compound  symmetry  case  method  remark  result
Cu  Fm-3m  ordered alloy with Se on 1 of 16 Cu sites, neutral Cu15Se cell of symmetry Im-3m, in tension along [110], other stresses relaxed  r2SCAN  -  true axial stress σt under 8.8% tensile strain 4.29 GPa; true axial stress σt under 9.4% tensile strain 4.19 GPa; true axial stress σt under 10% tensile strain 4.10 GPa
aqueous reaction between the OH⁻ anion and Si(SiH3)2(OH)-H (a cluster analogue of silicon) that breaks the Si–H bond  -  microsolvated by 3 extra waters, 1 mol/L etchant, associative route  DLPNO-CCSD(T)/CBS//B3LYP-D4 plus ωB97M-V/SMD solvation  this method missed its lab check; in ωB97M-V/SMD it lies below a neighboring minimum, so is no barrier from that side  G(TS3, H transfer) − G(isolated reactants) at 25 °C 32.8 kJ/mol
interstitial Cd in amorphous InGaZnO4  -  defect charge +2, ensemble average over cells  HSE06 on r2SCAN geometries  not checked against measurements; a learned potential made the glass; a lower path may be missing; the glass settles at the lowest site, which raises the barrier  barrier to diffuse 10 Å from its lowest-energy site 2.33 eV
hexagonal La2O3  P-3m1  Sb on La's site, net spin 0 μB at charge 0 and 1 μB at charge -1  DD-r2SCAN  one charge is never the lowest (negative U)  charge-state transition level (0/-1) referenced to the VBM 5.06 eV; charge-state transition level (0/-1) under the CBM 0.97 eV